With DFT-r2SCAN, we obtain for K3NbO2SeS [Cm] (remark: doubtful: the cell and its end members may not have kept one structure) an energy of mixing ΔE_mix (reference states: K3NbO2S2 and K3NbO2Se2, both in space group Fmm2) of -0.121 meV/atom.